Simulation summary

Within LDA, a (0001) film of CoNi2 (thickness ≈ 12 Å, indexed as {111} in the underlying cubic cell, Pt substituted for the outermost Ni) is found to have a N(E) within ~0.2 eV of E_F of 1.143 states/eV per atom, an electron spin polarization in an energy window around E_F of -69.61 % and a max. atomic spin moment m_s of 1.801 μ_B. A (001)-oriented surface of FePdSb4 (P2_1/c, #14) (thickness t = 12.8 Å) was studied in optB88-vdW, where its N(E) within ~0.2 eV of E_F equals 0.549 states/eV per atom. Within WC, the (11-20) surface of YPtP (P-6m2) (6.1 Å film) is found to have a N(E) within ~0.2 eV of E_F of 0.389 states/eV per atom. Within r2SCAN+SOC, LaHfRh2 (P4/mmm, #123) is found to have a N(E) within ~0.2 eV of E_F of 0.762 states/eV per atom and an avg. Fermi velocity v_F of 3.373 10⁵ m/s. Within HISS+SOC, the (10-10) surface of ThNiAl (P-62m) (12.0 Å film) is found to have a N(E) within ~0.2 eV of E_F of 0.450 states/eV per atom. Within r2SCAN, a (10-10)-oriented surface of YCu3Ga2 (P6_3/mmc, #194) (thickness t = 3.5 Å) is found to have a N(E) within ~0.2 eV of E_F of 0.504 states/eV per atom. Within r2SCAN+D3(BJ)-ATM, the (100) surface of Sr6Zn5Al (Cmmm) (8.1 Å film) is found to have a N(E) within ~0.2 eV of E_F of 0.889 states/eV per atom. Within LDA, Ti4Ru5Sn (P4/mmm) is found to have a N(E) within ~0.2 eV of E_F of 0.224 states/eV per atom. A (100)-oriented surface of RhAl8 (I4/mmm, #139) (thickness t = 8.4 Å) was studied in HSE06, where its N(E) within ~0.2 eV of E_F equals 0.317 states/eV per atom. The (001) surface of LuSn2 (Cmcm) (4.3 Å film) was studied in r2SCAN, where its N(E) within ~0.2 eV of E_F equals 0.218 states/eV per atom. Ta4Pt5Zn (P4/mmm, #123) was studied in r2SCAN+SOC, where its N(E) within ~0.2 eV of E_F equals 0.434 states/eV per atom. A (001)-oriented surface of Ti6C2O (P4_2/mnm, #136) (thickness t = 4.6 Å) was studied in HSE06, where its N(E) within ~0.2 eV of E_F equals 0.738 states/eV per atom.